Simulation summary

Formula; Space group; System; Theory; Result
(101)-oriented YAu₄Sn surface; P4/mmm; d_slab = 13.5 Å; r²SCAN; electronic DOS in a window of about ±0.2 eV centered on the Fermi energy 0.359 states/eV per atom
MgScZn₃; Cmcm; -; GGA-PBEsol; formation enthalpy -0.26 eV/atom